Calculated properties

Formula; Symmetry; System; Theory; Result; measured
Tl2Se3; No. 15; (001) surface, terminated by Se over Se and Tl and, on the other side, terminated by Se over Tl; r2SCAN+rVV10; "averaged surface energy E_surf 0.30 J m⁻²; mean surface stress (f_xx + f_yy)/2 (tension positive) 0.2 N/m"; -
Zr7S12; No. 2; (001) surface, terminated by a half layer of Zr over 6 S and 6 Zr and, on the other side, terminated by a half layer of Zr over 6 S; r2SCAN meta-GGA; "averaged surface energy E_surf 0.41 J m⁻²; mean surface stress (f_xx + f_yy)/2 (tension positive) -0.4 N/m"; -
Hf3Si; I4/mmm; (101) surface, ending in Hf over Hf and Hf and, on the other side, ending in Si over Hf; r2SCAN meta-GGA; "averaged surface energy E_surf 1.87 J m⁻²; mean surface stress (f_xx + f_yy)/2 (tension positive) 2.8 N/m"; -
PrAuIn; P-62m; (11-21) surface, ending in 2 Au over 2 Pr and, on the other side, ending in AuIn over Pr; r2SCAN meta-GGA; "averaged surface energy E_surf 0.99 J m⁻²; mean surface stress (f_xx + f_yy)/2 (tension positive) 1.2 N/m"; -
HfZrCN; No. 160; (10-14) surface, terminated by HfZrCN over HfZrCN; r2SCAN meta-GGA; "averaged surface energy E_surf 1.67 J m⁻²; mean surface stress (f_xx + f_yy)/2 (tension positive) 3.1 N/m"; -
Mn4GaAl; No. 2; (1-10) surface, terminated by GaAl over 2 Mn and, on the other side, terminated by 2 Mn over 2 Mn; r2SCAN meta-GGA; "averaged surface energy E_surf 1.68 J m⁻²; mean surface stress (f_xx + f_yy)/2 (tension positive) 1.6 N/m"; -
MgCd3Te4; No. 215; (210) surface, terminated by a half layer of Cd over a half layer of Te, Mg (out of MgCd) and 2 Te and, on the other side, terminated by Cd (out of MgCd) over a half layer of Te, a half layer of Cd and 2 Te; r2SCAN+rVV10; "averaged surface energy E_surf 0.45 J m⁻²; mean surface stress (f_xx + f_yy)/2 (tension positive) 0.2 N/m"; -
open-framework Si (Si24); Cmcm; (010) surface, ending in Si over Si and, on the other side, ending in Si over Si and Si; r2SCAN meta-GGA; "averaged surface energy E_surf 1.49 J m⁻²; mean surface stress (f_xx + f_yy)/2 (tension positive) 0.1 N/m"; Si (Fd-3m): surface energy 1.24 J/m²
Mo2Cu3Ga8; No. 220; (110) surface, terminated by Ga over CuGa2 and, on the other side, terminated by Mo over CuGa2; r2SCAN meta-GGA; "averaged surface energy E_surf 1.46 J m⁻²; mean surface stress (f_xx + f_yy)/2 (tension positive) 1.4 N/m"; -
ErCu4Al8; No. 139; (100) surface, terminated by a half layer of Al over Al and 4 Cu and, on the other side, terminated by a half layer of Al over ErAl4; r2SCAN meta-GGA; "averaged surface energy E_surf 1.19 J m⁻²; mean surface stress (f_xx + f_yy)/2 (tension positive) 2.4 N/m"; -
Nb3WSe2S6; No. 44; (010) surface, terminated by Se over S and, on the other side, terminated by 2 S over NbW; r2SCAN+rVV10; "averaged surface energy E_surf 0.20 J m⁻²; energy per unit area to cleave the crystal 24.7 meV Å⁻²; mean surface stress (f_xx + f_yy)/2 (tension positive) 0.0 N/m"; -
BaMg4Sn2; No. 136; (110) surface, terminated by Ba2Sn2 over 2 Mg and, on the other side, terminated by 2 Mg over Mg2Sn; r2SCAN meta-GGA; "averaged surface energy E_surf 0.67 J m⁻²; mean surface stress (f_xx + f_yy)/2 (tension positive) 0.3 N/m"; -
SrMg2PtAu; No. 107; (103) surface, terminated by Mg over Pt and, on the other side, terminated by Mg over Au; r2SCAN meta-GGA; "averaged surface energy E_surf 0.84 J m⁻²; mean surface stress (f_xx + f_yy)/2 (tension positive) 0.7 N/m"; -
NiSi64; P-43m; (111) surface, ending in 16 Si over 16 Si and Ni; r2SCAN meta-GGA; "averaged surface energy E_surf 1.62 J m⁻²; mean surface stress (f_xx + f_yy)/2 (tension positive) 0.4 N/m"; -
LaPdCu; No. 187; (10-10) surface, terminated by La over Pd and, on the other side, terminated by Cu over Pd; r2SCAN meta-GGA; "averaged surface energy E_surf 1.29 J m⁻²; mean surface stress (f_xx + f_yy)/2 (tension positive) 1.6 N/m"; -
Pb2Bi2Te5; No. 164; (0001) surface, terminated by Te over Bi and, on the other side, terminated by Pb over Te; r2SCAN+rVV10; "averaged surface energy E_surf 0.24 J m⁻²; mean surface stress (f_xx + f_yy)/2 (tension positive) 0.7 N/m"; -